monoclinic HfO2 (space group P21/c), (Zr_{Hf} + Y_{Hf}) complex, charge 0, spin 1/2, about C1 symmetry, nucleus: Hf with 7 O at 2.04 to 2.21 Å, 2.14 Å from the atom with the most spin; DD-PBE0 on HSE06 geometries (remark: the isotropic part lacks core polarization); isotropic ¹⁷⁷Hf hyperfine coupling a -17.5 MHz; axial ¹⁷⁷Hf hyperfine coupling b (A∥ = a + 2b) -0.74 MHz
HfZrO4 (space group Pc), Al on Zr's site next to Ti on Hf's site, polar orthorhombic phase, Hf and Zr in alternate (001) planes, charge -2, spin 1/2, about C1 symmetry, nucleus: Hf with 7 O at 2.02 to 2.31 Å, 3.78 Å from the atom with the most spin; PBEsol on HSE06 geometries (remark: hardly checked against measurements for such a metal; the isotropic part lacks core polarization); isotropic ¹⁷⁷Hf hyperfine coupling a 1.79 MHz; axial ¹⁷⁷Hf hyperfine coupling b (A∥ = a + 2b) 0.31 MHz
HfSiO4 (space group I41/amd), B on Si's site next to interstitial H, charge -1, spin 1/2, about C1 symmetry, nucleus: Hf with 8 O at 2.10 to 2.35 Å, 3.41 Å from the atom with the most spin; PBEsol on HSE06 geometries (remark: this charge is never the stable one; the isotropic part lacks core polarization); isotropic ¹⁷⁷Hf hyperfine coupling a 30.9 MHz; axial ¹⁷⁷Hf hyperfine coupling b (A∥ = a + 2b) 1.40 MHz